| formula | symmetry | system | method | V/N [Å³ per atom] |
|---|---|---|---|---|
| PdPtFe2SiGe | #99 | 1 + 1 superlattice | PET-OMat-S (machine-learned potential) | 13.7 |
| PtNiMo2 | #25 | 1 + 1 superlattice | HSE06 | 13.9 |